DFT results

## amorphous germanium-tellurium-selenium (35 at.% Ge, 50 at.% Te and 15 at.% Se)
r²SCAN+rVV10 results
remark: a learned potential made the glass; its conductivities tend to be high
Cahill-Pohl minimum thermal conductivity at 300 K: 0.27 W m-1 K-1
high-temperature amorphous limit of thermal conductivity (Cahill–Pohl): 0.27 W m-1 K-1
longitudinal speed of sound: 2.37 km s⁻¹
transverse sound velocity: 1.31 km s⁻¹

## amorphous Ca$_{16.1}$Si$_{15.3}$Al$_{8.8}$O$_{59.8}$
r²SCAN+rVV10 results
remark: a learned potential made the glass
Cahill-Pohl minimum thermal conductivity at 300 K: 1.1 W m-1 K-1
high-temperature amorphous limit of thermal conductivity (Cahill–Pohl): 1.2 W m-1 K-1
longitudinal speed of sound: 6.02 km s⁻¹
transverse sound velocity: 3.30 km s⁻¹

## amorphous germanium-antimony-selenium-sulfur (5 at.% Ge, 34 at.% Sb, 56 at.% Se and 5 at.% S)
r²SCAN+rVV10 results
remark: a learned potential made the glass; this method failed its lab check; its conductivities tend to be low
harmonic (Allen-Feldman) thermal conductivity at 100 K: 0.149 W m-1 K-1
harmonic (Allen-Feldman) thermal conductivity at 150 K: 0.159 W m-1 K-1
harmonic (Allen-Feldman) thermal conductivity at 200 K: 0.163 W m-1 K-1
harmonic (Allen-Feldman) thermal conductivity at 250 K: 0.165 W m-1 K-1
harmonic (Allen-Feldman) thermal conductivity at 400 K: 0.168 W m-1 K-1
harmonic (Allen-Feldman) thermal conductivity at 500 K: 0.168 W m-1 K-1

## amorphous Zr54Hf38Ba8 oxynitride with 50% N
r²SCAN+rVV10 results
remark: a learned potential made the glass
ion-clamped dielectric constant: 6.09
ε$_{static}$: 26.8

## amorphous WO$_{3}$, point defect Li$_{\mathrm{i}}$, mean over sites
r²SCAN results
remark: the same calculation in HSE06 failed its lab check; a learned potential made the glass
transition level ε(0/+) measured from the VBM: 2.55 eV

## amorphous Hf$_{22.4}$Sc$_{11.4}$La$_{1.8}$O$_{64.5}$
r²SCAN+rVV10 results
remark: a learned potential made the glass
density (d): 7.650 g/cm^3
elastic modulus (E): 136.498 GPa
average cation coordination number: 6.223
mean bond distance: 2.128 Å
formation energy per atom: -3.761 eV per atom

## amorphous GeO$_{2}$, point defect Ru$_{\mathrm{Ge}}$
HSE06 results
remark: this method missed its lab check; a learned potential made the glass
spread (1σ) across sites of the vertical defect level above E$_{v}$ for charge +2 to +1: 0.28 eV
spread (1σ) across sites of the vertical defect level above E$_{v}$ for charge +1 to 0: 0.19 eV
spread (1σ) across sites of the vertical defect level above E$_{v}$ for charge 0 to +1: 0.58 eV
spread (1σ) across sites of the vertical defect level above E$_{v}$ for charge -1 to 0: 0.52 eV
spread (1σ) across sites of the vertical defect level above E$_{v}$ for charge -2 to -1: 0.77 eV

## amorphous Ta51Si34Hf15 oxide
r²SCAN+rVV10 results
remark: a learned potential made the glass; this method failed its lab check; its conductivities tend to be low
harmonic (Allen-Feldman) thermal conductivity at 100 K: 0.346 W m-1 K-1
harmonic (Allen-Feldman) thermal conductivity at 150 K: 0.455 W m-1 K-1
harmonic (Allen-Feldman) thermal conductivity at 200 K: 0.530 W m-1 K-1
harmonic (Allen-Feldman) thermal conductivity at 250 K: 0.586 W m-1 K-1
harmonic (Allen-Feldman) thermal conductivity at 400 K: 0.689 W m-1 K-1
harmonic (Allen-Feldman) thermal conductivity at 500 K: 0.726 W m-1 K-1

## amorphous Al73Si27 oxide
r²SCAN results
remark: a learned potential made the glass
static k value: 7.145

## amorphous Si52Al36B12 oxide
r²SCAN+rVV10 results
remark: a learned potential made the glass
ion-clamped dielectric constant: 2.30
ε$_{static}$: 4.77

## amorphous Si75P11Mg8K6 oxide
r²SCAN+rVV10 results
remark: a learned potential made the glass
⟨Z*⟩ of K: 1.19 e
⟨Z*⟩ of Mg: 1.98 e
⟨Z*⟩ of O: -1.59 e
⟨Z*⟩ of P: 3.37 e
⟨Z*⟩ of Si: 3.18 e

## amorphous antimony-sulfur (38 at.% Sb and 62 at.% S)
r²SCAN+rVV10 results
remark: a learned potential made the glass
mass per unit volume: 3.98 g/cm^3